r2SCAN with HSE06 band edges run on monoclinic HfO2 (space group #14), O vacancy (VO), 4e site (0.43, 0.17, 0.66) (remark: further charges may be stable) finished: number of unpaired electrons per defect of charge +2 = 0.00, number of unpaired electrons per defect of charge +1 = 1, number of unpaired electrons per defect of charge 0 = 0.00, number of unpaired electrons per defect of charge -1 = 1, number of unpaired electrons per defect of charge -2 = 0.00
r2SCAN run on chalcopyrite AgAlSe2 (space group I-42d), (110) surface, ending in Se over AgAl, from the bulk band edges finished: IP = 5.98 eV
r2SCAN with HSE06 band edges run on orthorhombic SrB2O4 (space group #60), O-site N (NO), 8d site (0.21, 0.35, 0.15) finished: E_ZPL (electron capture, initial charge 0) = 3.83 eV, lattice relaxation energy for electron capture by the 0 charge state = 1.48 eV, average phonon energy for electron capture in charge state 0 = 104 meV, lower bound on the HR factor for electron capture at charge 0 = 14.2, classical barrier for nonradiative electron capture in the 0 charge state = 0.94 eV, Eem (radiative e⁻ capture, initial charge 0) = 2.35 eV
HSE06 run on CaMgP2O7 (space group P-1), V on Mg's site (remark: further charges may be stable) finished: E(+2/+1) - E_VBM = 1.00 eV, E_CBM - E(+2/+1) = 6.22 eV, E(+1/0) - E_VBM = 3.25 eV, donor ionization energy (+1/0) = 3.97 eV, E(0/-3) - E_VBM = 6.46 eV, E_CBM - E(0/-3) = 0.75 eV
r2SCAN with HSE06 band edges run on monoclinic Sr2MgUO6 (space group #14), antisite Mg on the U sublattice (MgU) finished: E(-3/-4) - E_VBM = 2.37 eV, E_CBM - E(-3/-4) = 1.66 eV
r2SCAN run on scheelite-type LiScF4 (001), terminated by 2 F over LiSc finished: outward relaxation of surface F atoms relative to the slab center = 0.12 Å
r2SCAN with HSE06 band edges run on ZnAl10O16 (space group R3m), Zn vacancy finished: emission FWHM at 300 K for electron capture in charge state -1 = 0.80 eV
HSE06 run on zinc-blende SiGe (space group F-43m), B on Ge's site next to P on Ge's site, an ordered alloy (remark: shallow levels aren't counted) finished: most favorable charge state for all EF from VBM to CBM = 0 e
HSE06 run on CaTe2O5 (space group P21/c), Ni on Te's site, site 4e at 0.35 0.14 0.49 finished: E(-2/-4) - E_VBM = 4.23 eV, E_CBM - E(-2/-4) = 0.48 eV
r2SCAN+rVV10 with HSE06 band edges run on MoO3-II, Mo-site Nb (NbMo) finished: emission FWHM at 300 K for electron capture in charge state 0 = 0.72 eV
r2SCAN+rVV10 with HSE06 band edges run on orthorhombic SiS2 (space group Ibam), P on Si's site finished: number of unpaired electrons per defect of charge +1 = 0.00, number of unpaired electrons per defect of charge 0 = 1, number of unpaired electrons per defect of charge -1 = 0.00
r2SCAN run on zinc-blende GaP, interstitial C diffusion, charge state 0 finished: three-dimensional diffusion barrier = 0.81 eV
r2SCAN run on rhombohedral ZnNi4O8 (0001) (space group #166), terminated by half a layer of Zn over 4 O finished: direction-averaged surface stress (tensile positive) = -0.3 N/m
r2SCAN run on MgBeSi2P4 (space group I-4), self-trapped hole (remark: no self-trapped carrier was found) finished: polaron self-trapping energy = 0.00 eV
r2SCAN+U run on rhombohedral Ba2FeWO6 (space group #166), neutral Fe vacancy (VFe), Fe-rich finished: ΔM_net = 4 μ_B
HSE06 run on orthorhombic K2NaFeO3 (101) (space group #67), terminated by KFe over 2 O, from the bulk band edges finished: electron affinity χ = 0.22 eV
r2SCAN+rVV10 run on monoclinic CaNpBr6 (space group #12) finished: volume per atom = 34.0 Å3/atom
r2SCAN+rVV10 run on monoclinic Ba6PN2 (space group #12) finished: energy cost of exfoliation per unit area (ΔE_exf) = 43.9 meV/Å^2, exfoliation energy per atom = 223 meV/atom, monolayer density of states at the Fermi level = 1.06 per eV per atom, single-layer work function Φ = 3.06 eV, overall nucleus-to-nucleus thickness of the 2D sheet = 3.25 Å
r2SCAN run on B19 VPt (001) (space group #51), terminated by Pt over V finished: outward relaxation of surface Pt atoms relative to the slab center = -0.11 Å
PBE0 run on low quartz (SiO2), C–Na complex (C_{O}–Na_{i}) (remark: C_O–Na_i(+1) is lower with its parts further apart) finished: E(+1/0) - E_VBM = 3.90 eV
r2SCAN+rVV10 run on triclinic HgV2O2F8 (space group #2) finished: energy cost of exfoliation per unit area (ΔE_exf) = 16.7 meV/Å^2, exfoliation energy per atom = 32 meV/atom, single-layer ionization energy (IE) = 9.95 eV, electron affinity of the monolayer = 6.52 eV
r2SCAN run on Ta0.267Ti0.733C (space group #225), random substitutional alloy finished: average Ti–C nearest-neighbor distance = 2.18 Å, average Ta–C nearest-neighbor distance = 2.19 Å
PBE0 run on alpha-Al2O3 (space group #167), Zn–Zr complex (ZnAl–ZrAl) finished: E(+2/+1) - E_VBM = 0.49 eV, E(+1/0) - E_VBM = 0.95 eV, acceptor ionization energy (0/-1) = 7.02 eV
HSE06 run on 6H-perovskite Ba3InRu2O9 (0001), terminated by half a layer of In over 3 O, from the bulk band edges finished: IP = 5.53 eV
r2SCAN with HSE06 band edges run on monoclinic K3NaTh2O6 (space group #15), O-site N (NO), Wyckoff site 8f, x = 0.15, y = 0.27, z = 0.65 finished: emission FWHM at 300 K for electron capture in charge state 0 = 0.58 eV
r2SCAN with HSE06 band edges run on minrecordite CaZn(CO3)2, Zn-site Al (AlZn) (remark: further charges may be stable) finished: E(+1/0) - E_VBM = 4.37 eV, donor ionization energy (+1/0) = 1.81 eV
r2SCAN with HSE06 band edges run on orthorhombic Mg3ZnO4 (space group #65), Zn-site Al (AlZn) finished: E(+1/0) - E_VBM = 5.26 eV, donor ionization energy (+1/0) = 0.03 eV
r2SCAN run on spinel Sn3N4 (space group Fd-3m), (211) surface, ending in half a plane of Sn2N4 over N, from the bulk band edges finished: electron affinity χ = 5.36 eV
r2SCAN with HSE06 band edges run on triclinic Cu2ZnSnSeS3 (space group #1), Zn-site Al (AlZn), defect formation energy minimized over growth conditions finished: energy of defect formation with the Fermi level at the gap centre = 0.51 eV
r2SCAN run on orthorhombic Ti3VC2 (110) (space group #74), terminated by C over Ti finished: workfunction = 4.50 eV
HSE06 run on rutile SnO2 (space group P42/mnm), Ta on Sn's site next to interstitial H finished: binding energy of the complex (Ta_{Sn}⁺¹ + H_{i}⁺¹ → (Ta_{Sn}-H_{i})⁺², isolated defects minus complex) = -0.32 eV
HSE06 run on monoclinic Sc2Te3 (001) (space group #11), terminated by Te over Sc, from the bulk band edges finished: electron affinity χ = 5.65 eV